Calculated properties

We ran ωB97M-V/SMD//B3LYP-D4 with no outer waters on the aqueous conversion of [Cd(C2H4O7P2)(H2O)4]²⁻ (distorted octahedral, singlet, ligand bound by 2 phosphoryl O, protonated at alcohol O) to [Cd(C2H4O7P2)(H2O)3]²⁻ (trigonal bipyramidal, singlet, ligand bound by 2 phosphoryl O, protonated at alcohol O) (balanced by liquid water; ligand, in any protonation state: 1-hydroxyethane-1,1-diphosphonate) (remark: not checked against measurements) and found that its ΔG⦵ at 25 °C is 2.3 kJ mol⁻¹.

When the aqueous conversion of [Cu(CN)2(H2O)2]⁻ (roughly seesaw, singlet, ligand bound by 2 C) to [Cu(CN)2]⁻ (linear, singlet, ligand bound by 2 C) (balanced by liquid water; ligand, in any protonation state: cyanide) is calculated with ωB97M-V/SMD//B3LYP-D4 with no outer waters (remark: not checked against measurements), the ΔG⦵ at 25 °C is -18.2 kJ mol⁻¹.

We ran r2SCAN-D4/SMD//B3LYP-D4 with no outer waters on the aqueous conversion of [Sr(C3H2O4)(H2O)6] (square antiprismatic, singlet, ligand bound by 2 carboxyl O) to [Sr(C3H2O4)(H2O)7] (square antiprismatic, singlet, ligand bound by 1 carboxyl O) (balanced by liquid water; ligand, in any protonation state: malonate) (remark: not checked against measurements) and found that its ΔG⦵ at 25 °C is -1.9 kJ mol⁻¹.

When the aqueous conversion of [MoO2(PO4)(OH)(H2O)]²⁻ (distorted octahedral, singlet, ligand bound by 2 phosphoryl O) to [MoO3(HPO4)]²⁻ (tetrahedral, singlet, ligand bound by 1 phosphoryl O, protonated at phosphoryl O) (balanced by liquid water; ligand, in any protonation state: phosphate) is calculated with r2SCAN-D4/SMD//B3LYP-D4 with no outer waters (remark: not checked against measurements), the ΔG⦵ at 25 °C is -8.6 kJ mol⁻¹.

When the aqueous conversion of [CeF(OH)(H2O)5]⁺ (distorted capped trigonal prismatic, doublet) to [CeF(OH)(H2O)4]⁺ (octahedral, doublet) (balanced by liquid water) is calculated with PBE0-D3(BJ)/SMD//B3LYP-D4 with no outer waters (remark: not checked against measurements), the ΔG⦵ at 25 °C is -11.4 kJ mol⁻¹.

We ran r2SCAN-D4/SMD//B3LYP-D4 with no outer waters on the aqueous conversion of [Si(C2HO4)(OH)3(H2O)] (trigonal bipyramidal, singlet, ligand bound by 1 carboxyl O, protonated at carboxyl O) to [Si(C2O4)(OH)2(H2O)2] (octahedral, singlet, ligand bound by 2 carboxyl O) (balanced by liquid water; ligand, in any protonation state: oxalate) (remark: not checked against measurements) and found that its ΔG⦵ at 25 °C is 16.6 kJ mol⁻¹.

When the aqueous conversion of [NbO(C6H5O2)(OH)2(H2O)] (distorted octahedral, singlet, ligand bound by 1 phenolic O and 1 phenolic OH, protonated at coordinated phenolic O) to [Nb(C6H4O2)(OH)3(H2O)] (octahedral, singlet, ligand bound by 2 phenolic O) (balanced by liquid water; ligand, in any protonation state: catecholate) is calculated with ωB97M-V/SMD//B3LYP-D4 with no outer waters (remark: not checked against measurements), the ΔG⦵ at 25 °C is -7.1 kJ mol⁻¹.

We ran r2SCAN-D4/SMD//B3LYP-D4 with no outer waters on the aqueous conversion of [Sb(C4H4O6)(OH)(H2O)] (seesaw, singlet, ligand bound by 1 alcohol O and 1 carboxyl O, protonated at alcohol O and carboxyl O) to [Sb(C4H3O6)(H2O)] (seesaw, singlet, ligand bound by 2 alcohol O and 1 carboxyl O, protonated at carboxyl O) (balanced by liquid water; ligand, in any protonation state: L-tartrate) (remark: not checked against measurements) and found that its ΔG⦵ at 25 °C is 10.0 kJ mol⁻¹.

When the change from [Sn(OH)$_4$(H$_2$O)$_2$] (distorted octahedron, spin multiplicity 1) to [Sn(OH)$_4$(H$_2$O)] (trigonal bipyramid, spin multiplicity 1) in aqueous medium (balanced by liquid water) is calculated with LC-ωPBE-D3(BJ)/SMD//B3LYP-D4 with no outer waters (remark: not checked against measurements), the ΔG⦵ at 25 °C is 1.5 kJ mol⁻¹.

We ran r2SCAN-D4/SMD//B3LYP-D4 with no outer waters on the aqueous conversion of [Pd(C2H7NO)(H2O)2]²⁺ (square planar, singlet, ligand bound by 1 alcohol OH and 1 amine N, protonated at coordinated alcohol O) to [Pd(C2H7NO)(H2O)3]²⁺ (square planar, singlet, ligand bound by 1 amine N, protonated at alcohol O) (balanced by liquid water; ligand, in any protonation state: ethanolamine) (remark: not checked against measurements) and found that its ΔG⦵ at 25 °C is 5.1 kJ mol⁻¹.

We ran PBE0-D3(BJ)/SMD//B3LYP-D4 with no outer waters on the aqueous conversion of [Hf(C3H6NO2)(OH)3(H2O)] (distorted octahedral, singlet, ligand bound by 1 amine N and 1 carboxyl O) to [Hf(C3H7NO2)(OH)4(H2O)] (octahedral, singlet, ligand bound by 1 carboxyl O, protonated at amine N) (balanced by liquid water; ligand, in any protonation state: β-alaninate) (remark: not checked against measurements) and found that its ΔG⦵ at 25 °C is 4.6 kJ mol⁻¹.

We ran ωB97M-V/SMD//B3LYP-D4 with no outer waters on the aqueous conversion of [Zn(C2H7NO)(OH)(H2O)]⁺ (distorted tetrahedral, singlet, ligand bound by 1 alcohol OH and 1 amine N, protonated at coordinated alcohol O) to [Zn(C2H7NO)(OH)(H2O)2]⁺ (tetrahedral, singlet, ligand bound by 1 amine N, protonated at alcohol O) (balanced by liquid water; ligand, in any protonation state: ethanolamine) (remark: not checked against measurements) and found that its ΔG⦵ at 25 °C is 11.0 kJ mol⁻¹.

When the aqueous conversion of [Hf(H3SiO4)2(OH)2(H2O)2] (octahedral, singlet, ligand bound by 2 O, protonated at O ×6) to [Hf(H3SiO4)2(OH)2(H2O)3] (pentagonal bipyramidal, singlet, ligand bound by 2 O, protonated at O ×6) (balanced by liquid water; ligand, in any protonation state: silicate) is calculated with ωB97M-V/SMD//B3LYP-D4 with no outer waters (remark: not checked against measurements), the ΔG⦵ at 25 °C is 24.3 kJ mol⁻¹.

When the aqueous conversion of [Cu(C10H12N2O8)]²⁻ (distorted octahedral, doublet, ligand bound by 2 amine N and 4 carboxyl O) to [Cu(C10H12N2O8)(H2O)]²⁻ (octahedral, doublet, ligand bound by 2 amine N and 3 carboxyl O) (balanced by liquid water; ligand, in any protonation state: ethylenediaminetetraacetate) is calculated with PBE0-D3(BJ)/SMD//B3LYP-D4 with no outer waters (remark: not checked against measurements), the ΔG⦵ at 25 °C is 11.0 kJ mol⁻¹.

We ran ωB97M-V/SMD//B3LYP-D4 with no outer waters on the aqueous conversion of [Hf(C2H3O2)(OH)5]²⁻ (distorted pentagonal bipyramidal, singlet, ligand bound by 2 carboxyl O) to [Hf(C2H3O2)(OH)5]²⁻ (octahedral, singlet, ligand bound by 1 carboxyl O) (ligand, in any protonation state: acetate) (remark: not checked against measurements) and found that its ΔG⦵ at 25 °C is -2.3 kJ mol⁻¹.

When the aqueous conversion of [Pb(HO2)(H2O)4]⁺ (roughly square pyramidal, singlet, ligand bound by 1 O, protonated at O) to [Pb(HO2)(H2O)3]⁺ (seesaw, singlet, ligand bound by 1 O, protonated at O) (balanced by liquid water; ligand, in any protonation state: peroxide) is calculated with r2SCAN-D4/SMD//B3LYP-D4 with no outer waters (remark: not checked against measurements), the ΔG⦵ at 25 °C is -6.6 kJ mol⁻¹.

We ran LC-ωPBE-D3(BJ)/SMD//B3LYP-D4 with no outer waters on the aqueous conversion of [Fe(NH2OH)2(H2O)4]²⁺ (octahedral, quintet, ligand bound by 2 O on N, protonated at amine N ×2) to [Fe(NH2OH)2(H2O)3]²⁺ (trigonal bipyramidal, quintet, ligand bound by 2 O on N, protonated at amine N ×2) (balanced by liquid water; ligand, in any protonation state: hydroxylamine) (remark: not checked against measurements) and found that its ΔG⦵ at 25 °C is 2.1 kJ mol⁻¹.

We ran ωB97M-V/SMD//B3LYP-D4 with no outer waters on the aqueous conversion of [CoCl3(H2O)3]⁻ (distorted octahedral, quartet) to [CoCl3(H2O)2]⁻ (trigonal bipyramidal, quartet) (balanced by liquid water) (remark: not checked against measurements) and found that its ΔG⦵ at 25 °C is 4.8 kJ mol⁻¹.

We ran ωB97M-V/SMD//B3LYP-D4 with no outer waters on the aqueous conversion of [La(OH)2(H2O)5]⁺ (distorted pentagonal bipyramidal, singlet) to [La(OH)2(H2O)3]⁺ (square pyramidal, singlet) (balanced by liquid water) (remark: not checked against measurements) and found that its ΔG⦵ at 25 °C is -11.3 kJ mol⁻¹.

When the aqueous conversion of [Mn(C2H6O7P2)(H2O)4] (octahedral, sextet, ligand bound by 2 phosphoryl O, protonated at alcohol O and phosphoryl O ×2) to [Mn(C2H6O7P2)(H2O)5] (octahedral, sextet, ligand bound by 1 phosphoryl O, protonated at alcohol O and phosphoryl O ×2) (balanced by liquid water; ligand, in any protonation state: 1-hydroxyethane-1,1-diphosphonate) is calculated with PBE0-D3(BJ)/SMD//B3LYP-D4 with no outer waters (remark: not checked against measurements), the ΔG⦵ at 25 °C is 18.7 kJ mol⁻¹.

We ran ωB97M-V/SMD//B3LYP-D4 with 12 explicit outer waters and a learned potential's vibrations on the aqueous conversion of [Ti(C8H5O4)(OH)3(H2O)2] (octahedral, singlet, ligand bound by 1 carboxyl O, protonated at carboxyl O) to [Ti(C8H5O4)(OH)3(H2O)] (octahedral, singlet, ligand bound by 2 carboxyl O, protonated at carboxyl O) (balanced by liquid water; ligand, in any protonation state: phthalate) (remark: not checked against measurements; unsure by about 10 kJ/mol) and found that its ΔG⦵ at 25 °C is 11.0 kJ mol⁻¹.

We ran ωB97M-V/SMD//B3LYP-D4 with 12 explicit outer waters and a learned potential's vibrations on the aqueous conversion of [Ga(CH3N5)(OH)2(H2O)3]⁺ (octahedral, singlet, ligand bound by 1 ring N, protonated at ring N) to [Ga(CH3N5)(OH)2(H2O)2]⁺ (trigonal bipyramidal, singlet, ligand bound by 1 ring N, protonated at ring N) (balanced by liquid water; ligand, in any protonation state: 5-aminotetrazolate) (remark: not checked against measurements; unsure by about 10 kJ/mol) and found that its ΔG⦵ at 25 °C is 21.0 kJ mol⁻¹.

We ran PBE0-D3(BJ)/SMD//B3LYP-D4 with no outer waters on the aqueous conversion of [InBr(H2O)5]²⁺ (octahedral, singlet) to [InBr(H2O)6]²⁺ (pentagonal bipyramidal, singlet) (balanced by liquid water) (remark: not checked against measurements) and found that its ΔG⦵ at 25 °C is 22.4 kJ mol⁻¹.

When the aqueous conversion of [Y(NH3)(OH)(H2O)6]²⁺ (dodecahedral, singlet) to [Y(NH3)(OH)(H2O)4]²⁺ (octahedral, singlet) (balanced by liquid water) is calculated with r2SCAN-D4/SMD//B3LYP-D4 with no outer waters (remark: not checked against measurements), the ΔG⦵ at 25 °C is 10.7 kJ mol⁻¹.